Simulation summary

Compound & System & Functional & Remark & E$_{seg}$ relative to a substitutional site in bulk Ir (negative if bound) [eV] \\
\hline
Zn at the Ir/TiN coincidence phase boundary with (111) planes facing each other and N-terminated TiN & most stable interstitial site, one solute atom per 1.02 nm², matched at 16:13 surface cells, rotated by 13.9°, TiN strained by 0.8% and 0.8% & r²SCAN & not checked against measurements; an idealized interface, with no sites tried inside the TiN & -0.84 \\